Relaxed structures from a DFT study of interstitial O near the interface of orthorhombic Hf0.5Zr0.5O2(100) on amorphous SiO2

They can include metastable forms and reference structures, such as a clean host or a free molecule. Learned potentials proposed many of the starting structures, and made any amorphous part.

A periodic cell (Hf25O175Si37Zr25), relaxed in r2SCAN:
262
Lattice="11.3069 0 0 0.0483 11.343 0 0 0 25.8547" pbc="T T T"
O 9.682 7.989 0.002
O 11.182 10.27 0.021
O 6.73 1.063 0.154
O 2.873 6.006 0.155
O 4.942 7.65 0.22
O 9.305 1.878 0.277
O 0.342 6.779 0.308
O 7.261 8.837 0.25
O 4.87 4.108 0.396
O 2.441 10.916 0.368
Zr 9.114 4.118 0.94
Hf 1.092 4.976 0.947
Zr 2.422 1.84 0.951
Hf 3.553 9.297 1.055
Zr 11.296 8.607 1.18
Zr 4.646 5.836 1.286
Zr 6.835 10.692 1.273
Hf 10.466 0.609 1.433
Hf 5.91 2.773 1.354
Hf 8.23 7.394 1.396
O 8.801 10.734 1.732
O 4.251 1.589 1.775
O 10.92 3.68 1.82
O 6.6 6.183 1.842
O 1.865 8.435 1.869
O 7.692 3.315 2.42
O 2.031 3.407 2.441
O 5.327 10.082 2.413
O 0.942 1.087 2.461
O 8.902 5.605 2.575
O 4.168 7.914 2.65
O 9.918 7.923 2.553
O 6.482 1.023 2.736
O 3.21 5.58 2.654
O 11.046 10.233 2.674
O 0.706 6.116 2.922
O 5.291 4.021 3
O 7.488 8.662 2.965
O 3.017 10.718 3.025
O 9.79 1.613 3.104
Zr 4.603 0.504 3.623
Zr 0.269 2.851 3.616
Zr 7.065 5.109 3.645
Zr 2.433 7.327 3.611
Zr 9.277 9.695 3.718
Hf 7.949 1.812 4.011
Hf 3.43 4.074 4.013
Hf 10.313 6.3 4.007
Hf 5.653 8.592 3.965
Hf 1.262 10.89 3.979
O 3.497 1.979 4.461
O 10.339 4.235 4.507
O 5.826 6.529 4.454
O 1.25 8.797 4.478
O 8.079 11.092 4.505
O 0.511 1.286 5.043
O 7.298 3.552 5.052
O 2.766 5.815 5.114
O 9.577 8.089 5.05
O 5.069 10.342 5.052
O 1.689 3.554 5.232
O 8.483 5.813 5.21
O 10.721 10.389 5.248
O 6.185 1.297 5.333
O 3.944 8.091 5.254
O 9.165 2.004 5.742
O 4.675 4.244 5.714
O 0.208 6.527 5.699
O 6.954 8.803 5.682
O 2.471 11.072 5.725
Zr 0.108 8.635 6.245
Zr 2.319 1.797 6.301
Zr 9.133 4.071 6.295
Zr 4.571 6.355 6.277
Zr 6.867 10.894 6.292
Hf 10.375 0.632 6.611
Hf 8.117 7.403 6.575
Hf 3.668 9.684 6.634
Hf 5.847 2.883 6.655
Hf 1.384 5.142 6.655
O 10.98 4.007 7.147
O 6.429 6.188 7.073
O 1.951 8.537 7.116
O 8.702 10.77 7.126
O 4.155 1.712 7.201
O 0.826 1.141 7.621
O 9.92 7.941 7.628
O 7.605 3.486 7.705
O 3.163 5.654 7.696
O 5.441 10.239 7.711
O 8.8 5.686 7.835
O 11.091 10.217 7.788
O 2.014 3.389 7.938
O 4.298 7.981 7.861
O 6.571 1.181 7.988
O 9.756 1.905 8.344
O 0.761 6.254 8.347
O 7.507 8.397 8.345
O 5.246 3.935 8.439
O 3.075 10.805 8.386
Zr 9.273 9.616 8.812
Zr 0.184 2.903 8.943
Zr 6.939 5.274 8.906
Zr 2.518 7.423 8.889
Zr 4.795 0.624 9.001
Hf 10.219 6.405 9.189
Hf 1.224 10.815 9.158
Hf 7.912 2.111 9.307
Hf 5.694 8.703 9.326
Hf 3.437 4.028 9.362
O 1.206 8.75 9.642
O 8.697 0.222 9.702
O 5.647 6.587 9.679
O 10.305 4.372 9.82
O 7.742 10.534 9.918
O 3.544 1.947 9.999
O 0.56 1.202 10.136
O 2.725 5.804 10.267
O 9.577 8.129 10.255
O 7.263 3.762 10.442
O 8.402 5.981 10.412
O 10.741 10.322 10.37
O 5.03 10.459 10.369
O 3.857 8.18 10.535
O 6.284 1.413 10.636
O 1.598 3.528 10.634
O 11.31 6.543 11.029
O 9.18 2.268 11.138
O 4.64 4.265 11.083
O 6.779 8.775 11.085
O 2.231 10.848 11.133
Zr 2.176 1.558 11.524
Zr 9.05 4.299 11.522
Zr 4.458 6.396 11.465
Zr 0.125 8.654 11.463
Hf 10.086 0.461 11.614
Zr 6.636 10.887 11.797
Hf 1.244 5.268 11.862
Hf 8.212 7.543 11.864
Hf 5.917 3.042 12.136
O 6.373 6.307 12.208
O 1.834 8.239 12.294
Hf 3.358 9.514 12.286
O 8.468 11.135 12.396
O 10.877 4.015 12.528
O 0.299 1.512 12.646
O 3.004 5.823 12.848
O 9.866 8.219 12.892
O 3.444 1.008 12.995
O 8.772 5.821 13.028
O 10.948 10.379 12.955
O 6.038 1.247 13.163
O 4.619 7.743 13.189
O 5.115 10.373 13.221
O 1.908 3.321 13.283
O 7.463 3.797 13.265
Si 0.299 2.908 13.437
O 4.553 3.43 13.615
Si 6.095 7.214 13.604
O 7.286 8.261 13.588
Si 4.738 0.516 13.849
O 0.794 5.878 13.783
Si 10.316 9.321 14.021
O 2.67 9.898 14.145
Si 7.807 5.151 14.18
Si 2.27 6.155 14.334
Si 3.173 3.548 14.405
O 6.478 6.007 14.665
O 0.285 8.747 14.815
O 11.048 2.73 14.892
O 9.184 9.642 15.134
O 2.899 4.928 15.193
O 2.526 7.482 15.192
Si 1.858 8.964 15.163
O 4.721 0.701 15.468
O 2.836 2.393 15.498
O 8.707 4.98 15.508
O 0.343 0.314 15.974
Si 11.055 1.79 16.205
Si 4.062 1.873 16.41
O 9.51 7.372 16.439
O 9.496 1.611 16.593
O 5.024 3.188 16.572
Si 9.205 8.963 16.624
Si 9.412 5.787 16.736
O 1.781 9.578 16.682
O 10.81 5.036 17.074
Si 0.542 10.512 17.141
O 0.537 2.64 17.332
O 7.476 3.096 17.33
O 7.784 9.158 17.431
O 10.447 9.699 17.389
Si 6.021 3.606 17.778
O 3.632 1.437 17.914
Si 8.684 2.191 17.859
Si 11.08 3.824 18.133
O 8.626 5.595 18.12
O 6.084 5.181 18.179
O 0.861 11.341 18.498
O 8.071 0.949 18.675
O 9.721 3.114 18.709
Si 7.077 8.927 18.902
Si 7.335 5.827 19.026
O 5.553 2.76 19.073
O 5.461 9.067 19.181
O 7.319 7.398 19.324
Si 4.241 1.866 19.374
O 0.671 4.327 19.35
O 1.275 6.908 19.688
O 7.788 9.973 19.91
Si 8.444 0.077 19.978
Si 0.315 10.96 19.972
O 4.704 0.541 20.146
O 0.552 9.382 20.073
O 10.068 11.261 20.091
O 3.29 2.673 20.426
O 7.478 5.066 20.438
Si 1.162 5.444 20.376
O 3.083 8.735 20.411
Si 1.547 8.243 20.572
Si 4.691 8.797 20.607
O 2.63 5.117 20.936
O 0.995 0.45 21.131
O 5.079 4.387 21.216
O 7.975 0.903 21.259
O 5.195 7.443 21.346
Si 3.569 3.929 21.449
Si 4.689 0.162 21.726
Si 6.585 4.625 21.708
O 0.175 5.53 21.662
O 5.071 9.936 21.701
O 1.073 7.948 22.098
O 7.209 3.262 22.282
O 3.262 0.415 22.378
Si 7.234 1.665 22.436
Si 1.692 0.661 22.558
O 5.745 1.054 22.561
O 6.51 5.78 22.845
Si 0.452 6.627 22.829
Si 5.467 7.024 22.892
O 3.38 3.691 23.046
O 1.401 2.143 23.145
O 4.09 6.676 23.647
O 10.399 6.779 23.68
O 6.169 8.228 23.743
O 1.22 10.93 23.666
O 8.095 1.393 23.784
O 1.614 6.205 23.854
Si 2.51 2.855 24.135
Si 2.826 6.942 24.659
O 3.309 1.73 24.96
O 2.659 8.474 25.152
Si 7.927 1.9 25.282
Si 10.19 6.445 25.268
Si 5.879 8.679 25.25
Si 1.135 11.102 25.255
O 1.872 3.584 25.49
O 10.688 4.796 25.517
O 7.435 3.404 25.635
O 5.207 10.105 25.635
O 0.591 1.228 25.783
O 8.641 5.897 25.809

A periodic cell (Hf25O175Si37Zr25), relaxed in r2SCAN:
262
Lattice="11.3069 0 0 0.0483 11.343 0 0 0 25.8547" pbc="T T T"
O 11.178 10.261 0.015
O 6.719 1.056 0.148
O 2.865 5.999 0.163
O 4.935 7.638 0.224
O 9.295 1.871 0.283
O 0.333 6.765 0.313
O 7.253 8.826 0.252
O 4.859 4.099 0.405
O 2.434 10.909 0.369
Zr 9.103 4.108 0.944
Hf 1.084 4.96 0.945
Zr 2.415 1.831 0.951
Hf 3.545 9.29 1.062
Zr 11.287 8.597 1.174
Zr 4.636 5.827 1.293
Zr 6.826 10.685 1.265
Hf 10.461 0.597 1.428
Hf 5.904 2.765 1.359
Hf 8.222 7.381 1.393
O 8.792 10.72 1.724
O 4.246 1.576 1.774
O 10.909 3.669 1.823
O 6.591 6.169 1.846
O 1.852 8.43 1.876
O 7.687 3.305 2.429
O 2.019 3.398 2.441
O 5.326 10.072 2.411
O 0.936 1.073 2.452
O 9.909 7.909 2.548
O 8.892 5.593 2.579
O 6.482 1.016 2.733
O 3.208 5.567 2.668
O 4.154 7.903 2.652
O 11.032 10.219 2.667
O 0.696 6.101 2.934
O 5.285 4.002 3.011
O 7.479 8.643 2.964
O 3.018 10.699 3.014
O 9.785 1.599 3.106
Zr 4.606 0.499 3.619
Zr 0.256 2.844 3.614
Zr 2.418 7.311 3.618
Zr 7.055 5.1 3.653
Zr 9.256 9.677 3.705
Hf 7.948 1.799 4.018
Hf 3.423 4.062 4.027
Hf 10.297 6.288 4.013
Hf 5.641 8.575 3.962
Hf 1.266 10.854 3.958
O 3.479 1.963 4.453
O 10.327 4.223 4.518
O 5.813 6.514 4.457
O 1.236 8.772 4.487
O 8.071 11.081 4.497
O 0.506 1.256 5.019
O 5.046 10.326 5.039
O 7.297 3.539 5.067
O 2.741 5.801 5.127
O 9.561 8.08 5.052
O 1.67 3.536 5.242
O 8.464 5.815 5.218
O 10.716 10.362 5.23
O 6.171 1.282 5.32
O 3.939 8.067 5.259
O 4.672 4.238 5.719
O 0.167 6.502 5.723
O 6.942 8.797 5.672
O 2.446 11.055 5.718
O 9.178 1.993 5.759
Zr 2.308 1.778 6.294
Zr 9.096 4.076 6.309
Zr 4.573 6.335 6.295
Zr 0.069 8.612 6.276
Zr 6.831 10.874 6.286
Hf 10.406 0.584 6.528
Hf 8.111 7.417 6.599
Hf 3.634 9.655 6.621
Hf 5.855 2.864 6.667
Hf 1.364 5.135 6.659
O 6.432 6.2 7.1
O 1.928 8.503 7.109
O 8.686 10.817 7.088
O 4.122 1.713 7.181
O 10.947 3.948 7.189
O 0.788 1.159 7.625
O 9.874 7.964 7.649
O 7.614 3.411 7.734
O 3.145 5.66 7.702
O 5.382 10.23 7.686
O 8.79 5.676 7.845
O 11.066 10.206 7.778
O 2.034 3.411 7.938
O 4.277 7.973 7.873
O 6.479 1.168 7.958
O 7.487 8.523 8.322
O 9.766 1.95 8.352
O 5.244 3.942 8.423
O 0.739 6.241 8.357
O 3.014 10.805 8.37
Zr 6.956 5.198 8.924
Zr 2.497 7.432 8.898
Zr 9.156 9.79 8.869
Zr 4.712 0.593 8.987
Zr 0.299 2.987 9.001
O 9.595 0.778 9.207
Hf 10.19 6.45 9.198
Hf 1.171 10.851 9.155
Hf 5.691 8.705 9.321
Hf 7.788 1.818 9.433
Hf 3.464 4.056 9.367
O 1.197 8.789 9.638
O 5.683 6.579 9.681
O 7.724 10.983 9.809
O 10.341 4.372 9.858
O 3.495 1.963 9.95
O 0.604 1.264 10.157
O 9.552 8.18 10.238
O 2.729 5.824 10.272
O 4.996 10.432 10.35
O 7.277 3.689 10.443
O 8.409 5.965 10.41
O 10.685 10.357 10.391
O 3.865 8.172 10.538
O 1.627 3.573 10.646
O 6.113 1.459 10.66
O 11.304 6.584 11.024
O 6.872 8.826 11.026
O 4.648 4.27 11.084
O 2.224 10.874 11.141
O 9.084 2.206 11.255
Zr 2.22 1.577 11.539
Zr 9.04 4.266 11.518
Zr 4.476 6.4 11.465
Zr 0.13 8.681 11.459
Hf 10.142 0.495 11.665
Zr 6.718 10.884 11.699
Hf 1.236 5.312 11.87
Hf 8.242 7.552 11.854
Hf 5.922 3.05 12.175
O 6.396 6.334 12.198
O 1.841 8.255 12.277
Hf 3.384 9.529 12.259
O 8.529 11.083 12.388
O 10.893 4.014 12.523
O 0.347 1.523 12.68
O 3.013 5.839 12.852
O 9.893 8.228 12.896
O 3.538 1.058 12.96
O 8.799 5.821 13.012
O 10.996 10.386 12.975
O 6.135 1.255 13.177
O 4.639 7.758 13.179
O 5.153 10.385 13.152
O 1.935 3.343 13.292
O 7.472 3.821 13.281
Si 0.327 2.933 13.452
O 4.579 3.47 13.643
Si 6.12 7.242 13.591
O 7.309 8.29 13.558
Si 4.821 0.516 13.815
O 0.804 5.896 13.793
Si 10.344 9.326 14.027
O 2.699 9.914 14.123
Si 7.833 5.176 14.178
Si 2.286 6.171 14.339
Si 3.19 3.565 14.422
O 6.511 6.045 14.66
O 0.313 8.752 14.824
O 11.068 2.752 14.903
Si 1.891 8.985 15.149
O 9.21 9.643 15.139
O 2.902 4.943 15.208
O 2.558 7.501 15.184
O 4.757 0.696 15.438
O 2.862 2.391 15.495
O 8.729 5 15.508
O 0.367 0.325 15.972
Si 11.076 1.799 16.209
Si 4.097 1.858 16.39
O 9.538 7.379 16.455
O 9.518 1.613 16.595
O 5.052 3.179 16.562
Si 9.232 8.97 16.631
Si 9.432 5.793 16.745
O 1.819 9.601 16.669
O 10.827 5.036 17.082
Si 0.573 10.521 17.135
O 0.559 2.642 17.34
O 7.499 3.1 17.33
O 7.809 9.164 17.437
O 10.478 9.707 17.389
Si 6.04 3.602 17.772
O 3.666 1.419 17.895
Si 8.703 2.191 17.86
Si 11.097 3.823 18.139
O 8.643 5.595 18.125
O 6.099 5.177 18.174
O 0.888 11.34 18.499
O 8.084 0.95 18.674
O 9.739 3.112 18.715
Si 7.091 8.929 18.903
Si 7.347 5.827 19.024
O 5.569 2.755 19.066
O 5.474 9.067 19.184
O 7.328 7.398 19.321
Si 4.257 1.858 19.359
O 0.688 4.325 19.356
O 1.294 6.905 19.694
O 7.8 9.974 19.913
Si 8.458 0.077 19.976
Si 0.33 10.955 19.966
O 4.714 0.535 20.141
O 0.559 9.376 20.072
O 10.083 11.262 20.081
O 3.301 2.667 20.408
O 7.485 5.069 20.439
Si 1.177 5.441 20.381
O 3.091 8.742 20.418
Si 1.557 8.242 20.577
Si 4.7 8.797 20.608
O 2.642 5.109 20.945
O 1.007 0.442 21.129
O 5.09 4.371 21.214
O 7.993 0.902 21.26
O 5.194 7.439 21.348
Si 3.58 3.914 21.444
Si 4.699 0.161 21.721
Si 6.593 4.622 21.707
O 0.183 5.528 21.661
O 5.086 9.936 21.701
O 1.077 7.944 22.103
O 7.227 3.262 22.28
O 3.272 0.412 22.377
Si 7.245 1.665 22.433
Si 1.701 0.653 22.557
O 5.754 1.059 22.552
O 6.506 5.774 22.847
Si 0.454 6.623 22.831
Si 5.463 7.017 22.893
O 3.39 3.672 23.041
O 1.404 2.134 23.143
O 4.086 6.668 23.652
O 10.399 6.768 23.68
O 6.163 8.22 23.746
O 1.227 10.921 23.664
O 8.098 1.39 23.786
O 1.611 6.198 23.86
Si 2.514 2.846 24.132
Si 2.822 6.934 24.666
O 3.307 1.721 24.962
O 2.651 8.465 25.16
Si 7.919 1.894 25.283
Si 10.184 6.431 25.267
Si 5.87 8.668 25.253
Si 1.132 11.095 25.252
O 1.87 3.577 25.486
O 10.679 4.782 25.518
O 7.426 3.397 25.641
O 5.198 10.094 25.635
O 0.584 1.22 25.778
O 8.634 5.885 25.809
O 9.674 7.976 25.852

A periodic cell (Hf25O175Si37Zr25, charge +1, net moment 1 μB), relaxed in r2SCAN:
262
Lattice="11.3069 0 0 0.0483 11.343 0 0 0 25.8547" pbc="T T T"
O 11.168 10.265 0.029
O 6.712 1.055 0.147
O 2.853 5.999 0.158
O 4.925 7.64 0.216
O 7.243 8.827 0.248
O 9.286 1.866 0.279
O 0.316 6.763 0.314
O 4.853 4.097 0.4
O 2.428 10.909 0.371
Zr 2.41 1.831 0.939
Zr 9.094 4.107 0.928
Hf 1.071 4.953 0.917
Hf 3.536 9.281 1.038
Zr 11.275 8.595 1.176
Hf 5.898 2.761 1.348
Zr 4.626 5.828 1.279
Zr 6.814 10.683 1.259
Hf 10.449 0.597 1.427
Hf 8.213 7.387 1.387
O 8.782 10.723 1.735
O 4.238 1.578 1.774
O 10.898 3.673 1.817
O 6.578 6.181 1.848
O 1.842 8.433 1.875
O 7.676 3.308 2.422
O 2.013 3.405 2.428
O 5.305 10.079 2.4
O 0.92 1.079 2.465
O 8.882 5.596 2.573
O 4.146 7.909 2.646
O 9.896 7.914 2.551
O 6.476 1.01 2.733
O 3.205 5.578 2.666
O 11.023 10.222 2.683
O 0.69 6.11 2.936
O 5.276 4.004 3.005
O 7.469 8.657 2.964
O 2.993 10.712 3.04
O 9.773 1.603 3.109
Zr 4.584 0.501 3.609
Zr 0.247 2.842 3.601
Zr 7.044 5.103 3.633
Zr 2.405 7.319 3.604
Zr 9.252 9.685 3.71
Hf 5.631 8.581 3.947
Hf 7.936 1.801 4.006
Hf 3.412 4.066 4.006
Hf 10.29 6.289 3.999
Hf 1.238 10.873 3.978
O 3.46 1.972 4.451
O 10.31 4.223 4.511
O 5.803 6.518 4.462
O 1.222 8.781 4.499
O 8.07 11.087 4.521
O 5.045 10.326 5.029
O 0.487 1.277 5.052
O 7.284 3.544 5.061
O 2.734 5.803 5.126
O 9.555 8.08 5.052
O 1.654 3.551 5.224
O 8.45 5.818 5.211
O 6.154 1.287 5.314
O 3.924 8.07 5.253
O 10.691 10.375 5.278
O 4.666 4.239 5.711
O 0.153 6.504 5.723
O 6.942 8.797 5.675
O 2.441 11.069 5.73
O 9.144 1.994 5.769
Zr 2.277 1.797 6.272
Zr 9.097 4.071 6.282
Zr 4.565 6.331 6.265
Zr 0.054 8.62 6.266
Zr 6.836 10.88 6.27
Hf 10.354 0.619 6.618
Hf 5.861 2.873 6.638
Hf 1.352 5.129 6.647
Hf 8.11 7.412 6.576
Hf 3.626 9.662 6.595
O 6.42 6.208 7.107
O 1.911 8.527 7.123
O 4.124 1.725 7.156
O 10.935 3.95 7.174
O 8.663 10.817 7.177
O 9.868 7.951 7.649
O 0.815 1.128 7.654
O 7.621 3.415 7.728
O 3.136 5.646 7.702
O 5.379 10.224 7.657
O 8.773 5.673 7.838
O 11.026 10.212 7.844
O 6.517 1.149 7.947
O 1.98 3.39 7.924
O 4.265 7.966 7.859
O 7.492 8.541 8.33
O 5.235 3.936 8.417
O 0.737 6.253 8.351
O 3.031 10.796 8.376
O 9.749 1.716 8.452
Zr 4.706 0.655 8.891
Zr 0.169 2.893 8.949
Zr 6.94 5.199 8.905
Zr 2.484 7.434 8.877
Zr 9.185 9.739 8.891
Hf 10.191 6.413 9.174
Hf 1.193 10.84 9.164
Hf 7.915 1.904 9.338
Hf 3.411 4.062 9.318
Hf 5.682 8.676 9.262
O 5.691 6.599 9.678
O 1.197 8.792 9.655
O 10.288 4.336 9.824
O 3.474 1.965 9.906
O 8.131 11.23 9.968
O 0.534 1.215 10.225
O 9.581 8.147 10.234
O 5.094 10.457 10.249
O 2.72 5.832 10.265
O 7.309 3.672 10.432
O 8.399 5.957 10.408
O 10.663 10.393 10.386
O 3.88 8.198 10.543
O 6.089 1.468 10.575
O 1.6 3.554 10.62
O 6.997 8.969 10.949
O 4.64 4.278 11.05
O 11.293 6.542 11.019
O 9.157 2.149 11.162
O 2.267 10.878 11.153
Zr 4.458 6.402 11.45
Zr 0.103 8.66 11.437
Zr 2.257 1.602 11.519
Zr 9.049 4.269 11.516
Zr 6.587 10.977 11.527
Hf 10.291 0.559 11.691
Hf 8.226 7.549 11.832
Hf 1.248 5.287 11.861
Hf 5.914 3.068 12.119
O 6.388 6.382 12.161
O 1.801 8.227 12.286
Hf 3.334 9.485 12.308
O 10.9 3.966 12.513
O 8.522 11.152 12.637
O 0.457 1.507 12.735
O 3.017 5.845 12.846
O 3.58 1.119 12.937
O 9.875 8.203 12.884
O 8.796 5.817 12.995
O 10.968 10.339 12.96
O 6.171 1.24 13.088
O 5.144 10.413 13.058
O 7.474 3.821 13.236
O 4.626 7.771 13.178
O 1.973 3.371 13.277
O 8.895 0.739 13.487
Si 0.376 2.941 13.476
O 7.297 8.309 13.521
O 4.624 3.486 13.624
Si 6.112 7.258 13.577
Si 4.853 0.534 13.773
O 0.812 5.856 13.795
Si 10.357 9.266 14.038
Si 7.832 5.168 14.163
O 2.693 9.898 14.156
Si 2.291 6.15 14.343
Si 3.235 3.565 14.412
O 6.507 6.045 14.621
O 0.327 8.706 14.819
O 11.106 2.752 14.917
O 9.213 9.604 15.128
O 2.94 4.936 15.203
O 2.566 7.479 15.19
Si 1.892 8.956 15.186
O 4.809 0.699 15.391
O 2.901 2.373 15.459
O 8.716 4.991 15.494
O 0.376 0.306 15.97
Si 11.095 1.786 16.217
Si 4.13 1.843 16.369
O 9.539 7.357 16.446
O 5.075 3.168 16.541
O 9.533 1.605 16.583
Si 9.223 8.944 16.636
Si 9.429 5.77 16.742
O 1.802 9.574 16.695
O 10.821 5.005 17.065
Si 0.56 10.511 17.148
O 0.577 2.625 17.348
O 7.512 3.084 17.32
O 7.797 9.141 17.425
O 10.465 9.694 17.381
Si 6.054 3.586 17.765
O 3.691 1.391 17.863
Si 8.712 2.172 17.854
Si 11.101 3.805 18.139
O 8.644 5.578 18.122
O 6.105 5.16 18.166
O 0.864 11.34 18.503
O 8.094 0.924 18.654
O 9.746 3.089 18.712
Si 7.08 8.912 18.898
O 5.575 2.732 19.049
Si 7.348 5.811 19.024
O 5.464 9.049 19.173
Si 4.259 1.839 19.341
O 7.327 7.383 19.314
O 0.684 4.32 19.352
O 1.289 6.896 19.689
O 7.789 9.96 19.902
Si 8.447 0.063 19.972
Si 0.315 10.943 19.975
O 4.703 0.519 20.132
O 0.553 9.365 20.058
O 10.069 11.242 20.099
O 3.297 2.659 20.376
O 7.484 5.055 20.438
Si 1.172 5.435 20.379
O 3.085 8.736 20.412
Si 1.552 8.234 20.57
Si 4.693 8.785 20.601
O 2.636 5.098 20.941
O 0.998 0.429 21.132
O 7.968 0.899 21.242
O 5.088 4.354 21.194
O 5.185 7.427 21.34
Si 3.577 3.899 21.422
Si 4.69 0.147 21.715
Si 6.585 4.609 21.703
O 0.175 5.523 21.658
O 5.082 9.924 21.693
O 1.074 7.94 22.098
O 7.218 3.252 22.284
O 3.264 0.394 22.376
Si 7.231 1.655 22.426
O 5.74 1.049 22.547
Si 1.694 0.638 22.557
O 6.489 5.759 22.843
Si 0.442 6.621 22.823
Si 5.453 7.007 22.884
O 3.39 3.653 23.021
O 1.399 2.12 23.143
O 4.073 6.667 23.646
O 10.387 6.774 23.674
O 6.158 8.208 23.738
O 1.217 10.912 23.67
O 8.087 1.373 23.779
O 1.594 6.193 23.86
Si 2.513 2.839 24.117
Si 2.809 6.93 24.655
O 3.306 1.722 24.962
O 2.638 8.461 25.156
Si 5.864 8.666 25.24
Si 7.912 1.887 25.272
Si 10.171 6.436 25.258
Si 1.123 11.093 25.254
O 1.863 3.575 25.468
O 10.665 4.782 25.504
O 7.42 3.391 25.632
O 5.19 10.092 25.624
O 0.578 1.219 25.784
O 8.623 5.89 25.807
O 9.665 7.981 25.851
